CCSD(T)//PBE0-D3(BJ) predicts that the gas-phase reaction In(NH2)2(NMe2) → In(NH2)2 + NMe2 (remark: not checked against measurements) has a BDE_298 of 244.9 kJ mol⁻¹.
CCSD(T)//PBE0-D3(BJ) predicts that the gas-phase reaction RhCp(C2H4)(CO) → RhCp(CO) + C2H4 (remark: not checked against measurements; a ground state's spin is unsure) has a BDE_298 of 206.5 kJ mol⁻¹.
r2SCAN-D4//PBE0-D3(BJ) gives the gas-phase reaction SnCl3I → SnCl2I + Cl a BDE_298 of 332.2 kJ mol⁻¹.
ωB97M(2)//PBE0-D3(BJ) predicts that the gas-phase reaction InMe2(OiPr) → InMe2 + OiPr (remark: not checked against measurements) has a BDE_298 of 346.4 kJ mol⁻¹.